Computed values

Within a mean-field microkinetic model on rev-vdW-DF2 (worse than guessing on published processes), thermal ALD of TiSi2 on Si-terminated C49-TiSi2(021) (axes a < c < b) from Ti(N(CH3)2)4, then SiHCl3, then H2 (doses: 10 Pa for 2 s then 100 Pa for 10 s then 100 Pa for 10 s, with 5 s purges) (remark: this model missed its lab check; the model has no sink for the precursor's carbon, so any that stays limits growth; no growth of TiSi2, with solid TiN favoured; that may be false, as this functional puts deposition too far uphill; not yet steady) is found to have a net Si growth per cycle (200 °C) of -0.015 atoms/nm² and a net Ti growth per cycle (200 °C) of -0.0075 atoms/nm².